We ran rev-vdW-DF2 on BMe3 adsorbed on bare Rh(111) (non-dissociative adsorption, θ = 1.01 nm⁻²) (remark: the same calculation in r2SCAN+rVV10 missed its lab check) and found that its ΔE_ads (negative means binding) is -0.76 eV.
When Sc3Ni2Si3 [Cmcm] (r2SCAN-relaxed structure, a < b < c) is calculated with LAK + Boltzmann transport with a constant mean free path (remark: not checked against measurements), the three-axis average of the transverse orbital MR at a field-mean free path product of 100 T nm is 0.67 %, the three-axis average of the transverse orbital MR at a field-mean free path product of 1000 T nm is 20 %, the orbital Δρ/ρ (B ∥ I, three-axis average, Bℓ = 100 T nm) is 0.18 % and the orbital Δρ/ρ (B ∥ I, three-axis average, Bℓ = 1000 T nm) is 4.3 %.
We ran CCSD(T)//PBE0-D3(BJ) on the gas-phase reaction Mg(tBu)2 → MgH(tBu) + Me2C=CH2 (remark: not checked against measurements) and found that its enthalpy of activation at 298 K (one step) is 139.3 kJ/mol.
When C on Si's site at the intrinsic stacking fault on (111) in Si [Fd-3m] (charge 0, relative to its site in the bulk) is calculated with HSE06 on r²SCAN geometries (VASP) (remark: not checked against measurements), the segregation energy in a hexagonally stacked layer 0.4 Å from the fault centre is 0.043 eV, the segregation energy in a hexagonally stacked layer 2.8 Å from the fault centre is 0.061 eV and the site energy at 3.6 Å from the fault center (cubic stacking) is 0.000 eV.
When an interstitial O2 molecule in amorphous In-Ga-Zn oxide (In:Ga:Zn = 5:1:6) (at a site beside a void where it rests at charge 0 as a triplet O2 molecule, with O bonded to Zn at 2.41 Å, and O bonded to Zn at 2.44 Å, Zn at 2.47 Å) is calculated with DFT-HSE06 (remark: a learned potential made the glass; not checked against measurements, and a related check on crystals missed; one site in one model), the transition level (0/2−) below Ec is 0.36 eV, the acceptor level (0/−) below Ec is 0.65 eV and the double acceptor level (−/2−) below Ec is 0.08 eV.
We ran one-shot HSE06 on r²SCAN+rVV10 orbitals and geometries on a free-standing (001) slab of polar orthorhombic (Pca21) HfO2 with 6 cation layers (polar axis: c, cell: 1x2 (52 Å²), adsorbates: OH⁻ (positive face) and H⁺ (negative face), pairs per cell: 2) (remark: not checked against measurements) and found that its γ_surf (mean of both faces, relative to the crystal and free H2O at 0 K) is 1.19 J/m², its ΔE vs. bulk m-phase (P21/c) and free H2O at 0 K is 395.5 meV per cation and its total energy of the corresponding bulk phase relative to the bulk m-phase (P21/c) is 71.9 meV per cation.
We ran PW6B95-D3(BJ)//ωB97X-D3(BJ) on the reactant complex of the gas-phase oxidative addition Mo(CH2CHCH2)Cp(CO) + CH3OH → MoH(CH2CHCH2)(CH3O)Cp(CO) (2S+1 = 1) (remark: not checked against measurements) and found that its relative enthalpy at 298 K (vs. separated reactants) is -83.6 kJ/mol.
When HNEt2 adsorbed on α-cristobalite SiO2(101) with 4.9 single silanols per nm² (non-dissociative adsorption, θ = 0.61 nm⁻²) is calculated with HSE06-D3//r²SCAN+rVV10 (remark: the same calculation in r2SCAN+rVV10 missed its lab check; at best metastable, as a reacted form is lower in r2SCAN+rVV10), the ΔE_ads (negative means binding) is -0.99 eV.